First-principles data

B2 VTc(110)/tetragonal CuAl2(110) interface, fit 3 / r2SCAN+rVV10 / ideal work of separation 3.93 J m⁻² / shortest distance across the interface 2.51 Å / contact potential difference V_CPD 0.318 eV
pyrochlore Ca2Nb2O7(110)/cubic InP(110) interface / r2SCAN+rVV10 / ideal work of separation 0.176 J m⁻² / shortest distance across the interface 1.68 Å / interface dipole -1.23 eV
CsCl-type YbIn(110)/monoclinic Sr2Ru3O10(10-1) interface / r2SCAN+rVV10 / ideal work of separation 4.26 J m⁻² / shortest distance across the interface 2.12 Å / contact potential difference V_CPD -2.17 eV
monoclinic LaTaO4(001)/orthorhombic La3TaO7(001) interface / r2SCAN+rVV10 / ideal work of separation 1.90 J m⁻² / shortest distance across the interface 1.93 Å / interface dipole 1.10 eV
C2/m SrBi2O4(100) on R-3 Ba2BiSbO6(10-14) / r2SCAN+rVV10 / ideal work of separation 0.479 J m⁻² / shortest distance across the interface 2.85 Å / interface dipole -0.597 eV
Cmcm NaAlF4(010) on Ia-3 In2O3(110) / r2SCAN+rVV10 / ideal work of separation 1.13 J m⁻² / shortest distance across the interface 2.21 Å / interface dipole -1.06 eV
cubic Cs2PbCl6(110)/monoclinic Cu2SnS3(010) interface / r2SCAN+rVV10 / ideal work of separation 0.747 J m⁻² / shortest distance across the interface 2.26 Å / interface dipole 1.13 eV
fcc Al(111)/rhombohedral ZnGeO3(0001) interface / r2SCAN+rVV10 (remark: this method failed a lab check: work of separation) / ideal work of separation 0.952 J m⁻²
P21/c Ag2SiS3(10-1) on Fd-3m Ge(111), fit 2 / r2SCAN+rVV10 / ideal work of separation 1.14 J m⁻² / shortest distance across the interface 2.32 Å / interface dipole 0.102 eV
monoclinic HfTe3(10-1)/chalcopyrite AgAlTe2(101) interface / r2SCAN+rVV10 (remark: this method failed a lab check: work of separation) / ideal work of separation 0.368 J m⁻²
hexagonal YGa2(0001)/6H SiC(0001)B interface / r2SCAN+rVV10 (remark: this method failed a lab check: work of separation) / ideal work of separation 4.21 J m⁻²
tetragonal Sn(100)/rhombohedral Ni3S2(10-11) interface, fit 2 / r2SCAN+rVV10 / ideal work of separation 1.04 J m⁻² / shortest distance across the interface 2.57 Å / contact potential difference V_CPD -0.575 eV
monoclinic ZrSe3(001)/orthorhombic Ca2Ga2O5(010) interface / r2SCAN+rVV10 / ideal work of separation 0.378 J m⁻² / shortest distance across the interface 2.83 Å / interface dipole -0.656 eV
α-Pt2Si(101)/hexagonal Yb3Si5(10-10) interface / r2SCAN+rVV10 / ideal work of separation 2.77 J m⁻² / shortest distance across the interface 2.32 Å
P4/mmm Ca3BN3(110) on R3m MoS2(0001) / r2SCAN+rVV10 / ideal work of separation 0.648 J m⁻² / shortest distance across the interface 2.97 Å / interface dipole -2.04 eV
Pm-3m ErMg(100) on Pnma Co2Si(001), fit 3 / r2SCAN+rVV10 / ideal work of separation 4.26 J m⁻² / shortest distance across the interface 2.59 Å / contact potential difference V_CPD -1.68 eV
Pa-3 CuS2(100) on Pa-3 PdAs2(100) / r2SCAN+rVV10 / ideal work of separation 1.48 J m⁻² / shortest distance across the interface 2.42 Å / contact potential difference V_CPD 0.290 eV
hexagonal WC(10-11)/hexagonal Ti2AlC(0001) interface / r2SCAN+rVV10 / ideal work of separation 4.94 J m⁻² / shortest distance across the interface 2.34 Å / contact potential difference V_CPD -0.622 eV
I4/mmm In(110) on Pmn21 WTe2(001) / r2SCAN+rVV10 / ideal work of separation 0.439 J m⁻² / shortest distance across the interface 3.12 Å / contact potential difference V_CPD -0.537 eV
L21 Co2FeAl(110)/cubic SrTiO3(110) interface / r2SCAN+rVV10 (remark: this method failed a lab check: work of separation) / ideal work of separation 1.17 J m⁻²
zircon-type HfSiO4(101)/monoclinic HfSe3(001) interface / r2SCAN+rVV10 / ideal work of separation 0.485 J m⁻² / shortest distance across the interface 2.99 Å / interface dipole 0.576 eV
wurtz-stannite Cu2MgSiS4(010)/orthorhombic Ca2Si(001) interface / r2SCAN+rVV10 / ideal work of separation 1.05 J m⁻² / shortest distance across the interface 2.18 Å / interface dipole 1.59 eV
fcc Au(111)/orthorhombic RuP2(001) interface / r2SCAN+rVV10 (remark: this method failed a lab check: work of separation) / ideal work of separation 2.29 J m⁻²
tetragonal Mn2Au(001)/cubic Nb3Ge(100) interface / r2SCAN+rVV10 / ideal work of separation 3.43 J m⁻² / shortest distance across the interface 2.49 Å / contact potential difference V_CPD 0.240 eV
orthorhombic Ba3P4(110)/orthorhombic In4Se3(010) interface / r2SCAN+rVV10 / ideal work of separation 0.620 J m⁻² / shortest distance across the interface 2.57 Å / interface dipole -1.60 eV
bcc W(111)/rhombohedral Sb(0001) interface / r2SCAN+rVV10 / ideal work of separation 2.76 J m⁻² / shortest distance across the interface 2.75 Å / contact potential difference V_CPD 0.0508 eV
hexagonal Pt2Si3(0001)/hexagonal Mo2GaC(0001) interface / r2SCAN+rVV10 / ideal work of separation 4.20 J m⁻² / shortest distance across the interface 2.42 Å / contact potential difference V_CPD 0.0462 eV
hexagonal ScTe(10-10)/trigonal CaZn2P2(0001) interface / r2SCAN+rVV10 (remark: this method failed a lab check: work of separation) / ideal work of separation 0.266 J m⁻²
trigonal BaMg2Sb2(0001)/tetragonal SnO2(101) interface, fit 2 / r2SCAN+rVV10 / ideal work of separation 1.62 J m⁻² / shortest distance across the interface 1.93 Å / interface dipole -1.57 eV
bilayer NiI2 / r2SCAN+rVV10 / W_sep 0.227 J m⁻² / shear stiffness 9.90 GPa/nm / interlayer gap d_gap (nucleus to nucleus) 3.59 Å
fluorite CaF2(110)/tetragonal CdZnTe2(100) [zincblende (110)] interface / r2SCAN+rVV10 / ideal work of separation 0.269 J m⁻² / shortest distance across the interface 2.26 Å / interface dipole -1.28 eV
cubic MgTe2(110)/rhombohedral InSe(0001) interface / r2SCAN+rVV10 / ideal work of separation 0.207 J m⁻² / shortest distance across the interface 3.15 Å / interface dipole 0.108 eV